Calculated properties

Q: What does DFT-LDA give for a neutral Ag vacancy (site 3 of 3) in PtAg5 (P4/mmm) (24-atom cell)?
A: The density of states within about 0.4 eV of the Fermi energy is 0.415 states/eV per atom.

Task: estimate the DFT (PBEsol) result for N_C (site 4 of 4) in Ta2TiC3 (No. 164) (site fraction 1/24).
Answer: density of states within about 0.4 eV of the Fermi energy 0.290 states/eV per atom

Task: estimate the r2SCAN meta-GGA result for Y4BiTe3 (No. 139).
Answer: density of states within about 0.4 eV of the Fermi energy 0.513 states/eV per atom

Task: estimate the MVS result for SiGeBi6O14 (No. 5).
Answer: density of states within about 0.4 eV of the Fermi energy 0.258 states/eV per atom

Task: estimate the r2SCAN-L result for V_Pd^× in Ta3Pd (No. 223) (periodic cell with 32 atoms).
Answer: density of states within about 0.4 eV of the Fermi energy 0.963 states/eV per atom

Q: What does mBEEF give for Rh2Ni5Al7 (P2/m)?
A: The density of states within about 0.4 eV of the Fermi energy is 0.416 states/eV per atom.

Q: What does rev-vdW-DF2 give for a neutral Pt interstitial in Pt2B (Fddd) (24-atom cell)?
A: The density of states within about 0.4 eV of the Fermi energy is 0.385 states/eV per atom.

Q: What does r2SCAN meta-GGA give for W substituting for La in LaCuO3 (R-3c) (1 in 8)?
A: The density of states within about 0.4 eV of the Fermi energy is 0.270 states/eV per atom.

Task: estimate the HSE06 hybrid DFT result for Fe_Si in alpha-dicobalt silicide (12.5% Fe-doped) (remark: doubtful: the cell isn't fully relaxed).
Answer: density of states within about 0.4 eV of the Fermi energy 0.167 states/eV per atom, spin polarization near the Fermi level 34.96 %, net magnetic moment of the simulation cell (spin only) 26 μB and max. atomic spin moment m_s 3.328 μB

Task: estimate the r2SCAN meta-GGA result for Ga_Al (next to 6 Al and 4 Ni) in CaNi5Al7 (No. 5) (site fraction 1/14).
Answer: density of states within about 0.4 eV of the Fermi energy 0.450 states/eV per atom

Q: What does DFT (PBEsol) give for Ag_Cu in tetragonal spinel copper chromite (site fraction 1/4)?
A: The density of states within about 0.4 eV of the Fermi energy is 0.520 states/eV per atom, the spin polarization near the Fermi level is 98.11 %, the net magnetic moment of the simulation cell (spin only) is 20 μB and the max. atomic spin moment m_s is 2.294 μB.

Q: What does mTASK give for CuPS (No. 62)?
A: The density of states within about 0.4 eV of the Fermi energy is 0.036 states/eV per atom.

Task: estimate the r2SCAN meta-GGA result for Si substituting for Ge (9-fold site) in BaPd6Ge4 (P-6m2) (1 in 12).
Answer: density of states within about 0.4 eV of the Fermi energy 0.413 states/eV per atom

Q: What does r2SCAN+D3(BJ) give for TiVSn2S8 (No. 10)?
A: The density of states within about 0.4 eV of the Fermi energy is 0.275 states/eV per atom, the spin polarization near the Fermi level is 57.37 % and the max. atomic spin moment m_s is 1.106 μB.

Q: What does HSE03 give for Mo substituting for W in WCo2Al (P4/mmm) (1 in 8)?
A: The density of states within about 0.4 eV of the Fermi energy is 0.259 states/eV per atom.

Q: What does HSE06 hybrid DFT give for Sc3In2Te6 (No. 12)?
A: The density of states within about 0.4 eV of the Fermi energy is 0.221 states/eV per atom.